In2AsSb (P-4m2, tetragonal), neutral Sb vacancy, 32-atom cell | PBE (remark: doubtful) | cell spin magnetic moment: 0.351 μB | largest atomic spin magnetic moment: 0.015 μB